Calculated properties

Q: What does harmonic transition-state theory on RPBE//rev-vdW-DF2 give for Si3H8(ads) → SiH3SiHSiH3(ads) + H(ads) on Si-terminated IrSi(011), axes b < a < c, at an Si precoverage of 7.6 nm⁻² (surface cell area 1.57 nm²) (remark: the reactant is unbound in this method, so this means little)?
A: The log10(k1/s⁻¹), forward step, T = 200 °C is 10.0, the log10(k1/s⁻¹), forward step, T = 300 °C is 10.3 and the log10(k1/s⁻¹), forward step, T = 400 °C is 10.5.

Task: estimate the HSE06 hybrid DFT result for a Pd interstitial defect in tetragonal ordered AlSb0.5As0.5 in P-4m2, No. 115 (ordered phase of the alloy) (remark: a lower state may be missing; unreliable, as a larger cell changes the relaxation energy greatly; this method missed its lab check on levels).
Answer: Franck–Condon shift for electron capture at charge +1 0.22 eV and ⟨ħω⟩ (e⁻ capture, initial q = +1) 24 meV

Q: What does HSE06 hybrid DFT give for B on Ga's site next to Li on Ga's site in wurtzite GaN in P63mc (charge -1, spin 1/2, about C1 symmetry, nucleus: Ga with 4 N at 1.94 to 2.00 Å, 3.27 Å from the atom with the most spin) (remark: the isotropic part lacks core polarization)?
A: The smallest-magnitude principal value of the ⁶⁹Ga hyperfine tensor is -8.57 MHz, the middle principal value of A(⁶⁹Ga) by magnitude is -10.1 MHz and the ⁶⁹Ga A-tensor eigenvalue of largest magnitude is -10.8 MHz.

Q: What does transition-state theory on RPBE//r²SCAN+rVV10 give for the reaction SnH4(g) + H* → SnH3* + H2(g) (exchange with a surface group; the two bonds swap partners) at a surface Ge atom on H-terminated Ge(001)-(2×1) (2.56 nm² surface cell) (remark: not checked against measurements)?
A: The log10 of the rate in s⁻¹ per unoccupied site for gas-phase reactant at 1 Torr crossing the barrier at 300 °C is -12.9, the log10 of the rate in s⁻¹ per unoccupied site for gas-phase reactant at 1 Torr crossing the barrier at 400 °C is -10.5 and the log10 of the rate in s⁻¹ per unoccupied site for gas-phase reactant at 1 Torr crossing the barrier at 500 °C is -8.8.